When a 2D sheet of Bi₂OS₂ is calculated with PBEsol+D3(BJ) (remark: doubtful: it includes the strain energy of another functional's geometry), the formation energy per atom is -0.54 eV atom⁻¹.